OFR2 run on tin silicide SnSi5 (P3m1) finished: N(E) within ~0.4 eV of E_F = 0.096 states/eV per atom
r2SCAN+D3(BJ) run on tantalum molybdenum selenide TaMo2Se6 (Cm) finished: N(E) within ~0.4 eV of E_F = 0.337 states/eV per atom
GGA-PBEsol run on Sn3Si8C3 (Cm), Ga(Sn) (site 2 of 3), 1 in 9 (remark: doubtful: the cells may differ in a second way, such as a distortion that only some of them made, so their differences needn't come from the stated change) finished: N(E) within ~0.4 eV of E_F = 0.203 states/eV per atom
HSEsol run on Ni4AuS8 (F-43m), neutral Ni-on-S antisite (4-fold site), 26-atom cell finished: N(E) within ~0.4 eV of E_F = 0.330 states/eV per atom
r2SCAN meta-GGA run on MgTi2CrIr2Al2 (P-4m2) finished: N(E) within ~0.4 eV of E_F = 0.309 states/eV per atom, spin polarisation in the vicinity of the Fermi level = 46.10 %, largest local spin magnetic moment μ_spin = 3.017 μ_B
DFT-LDA run on ordered PtSSe0.6Te0.4 (P3m1), H(i)^0, 45-atom cell finished: N(E) within ~0.4 eV of E_F = 0.258 states/eV per atom
TM run on Mg3AgIn intermetallic (Pm-3m) finished: N(E) within ~0.4 eV of E_F = 0.335 states/eV per atom
HISS run on molybdenum niobium arsenide MoNbAs3 (C2/m) finished: N(E) within ~0.4 eV of E_F = 0.330 states/eV per atom
BEEF-vdW run on yttrium disilicide (YSi2) (P6/mmm) finished: N(E) within ~0.4 eV of E_F = 0.524 states/eV per atom
GGA-PBEsol run on titanium cobalt silicide TiCoSi (P-62m), Cd(Co), 1 in 9 finished: N(E) within ~0.4 eV of E_F = 0.716 states/eV per atom
GGA-PBEsol run on molybdenum boride Mo3B2 (P4/mbm), Sc(Mo) (6-fold site), 1 in 18 finished: N(E) within ~0.4 eV of E_F = 0.494 states/eV per atom
r2SCAN+D3(BJ) run on HfZrTaTe4Se2 (Cm) finished: N(E) within ~0.4 eV of E_F = 0.380 states/eV per atom, mixing enthalpy with respect to Cm HfZrTaTe6 and Cm HfZrTaSe6 = 0.872 meV per atom
optPBE-vdW run on scandium copper phosphide ScCu4P2 (P4_2/mnm), P(Cu)^0, 28-atom cell finished: N(E) within ~0.4 eV of E_F = 0.260 states/eV per atom
v2-sregTM run on Hf4AuZnC2 (P-6m2) finished: N(E) within ~0.4 eV of E_F = 0.598 states/eV per atom
vdW-DF2 run on SnSi4CGe4 (I-4m2), Sn(i)^0, 50-atom cell finished: N(E) within ~0.4 eV of E_F = 0.220 states/eV per atom
r2SCAN meta-GGA run on RuNi6Cu intermetallic (P4/mmm) finished: N(E) within ~0.4 eV of E_F = 0.967 states/eV per atom, spin polarisation in the vicinity of the Fermi level = -38.30 %, largest local spin magnetic moment μ_spin = 1.586 μ_B
r2SCAN meta-GGA run on titanium cobalt sulfide Ti6CoS2 (P31m) finished: N(E) within ~0.4 eV of E_F = 0.680 states/eV per atom
HSE06 hybrid DFT run on Cu2Sb-type manganese aluminum germanide (P4/nmm) finished: N(E) within ~0.4 eV of E_F = 0.298 states/eV per atom, spin polarisation in the vicinity of the Fermi level = -18.44 %, largest local spin magnetic moment μ_spin = 3.848 μ_B [measured: ordered moment 1.7 μB (Cu2Sb type, for Mn, M(I) site)]
r2SCAN+rVV10 run on Ta2CrRu intermetallic (Fm-3m), Cu(Ru), 1 in 8 finished: N(E) within ~0.4 eV of E_F = 0.379 states/eV per atom
r2SCAN+SOC run on Sc5Rh2Au intermetallic (Fmmm), Vac(Sc)^0 (9-fold site), 32-atom cell finished: N(E) within ~0.4 eV of E_F = 0.813 states/eV per atom
vdW-DF2 run on niobium telluride Nb5Te4 (I4/m) finished: N(E) within ~0.4 eV of E_F = 0.653 states/eV per atom
HSEsol run on strontium zinc nitride Sr3ZnN (R-3m) finished: N(E) within ~0.4 eV of E_F = 0.568 states/eV per atom
DFT-LDA run on strontium magnesium aluminum silicide SrMgAl2Si2 (P-3m1) finished: N(E) within ~0.4 eV of E_F = 0.296 states/eV per atom
vdW-DF2 run on manganese ditelluride (MnTe2) (Cmcm), Te(Mn)^0, 24-atom cell finished: N(E) within ~0.4 eV of E_F = 0.434 states/eV per atom, spin polarisation in the vicinity of the Fermi level = 4.70 %, total spin moment m_s of the cell = 3.225 μ_B, largest local spin magnetic moment μ_spin = 3.053 μ_B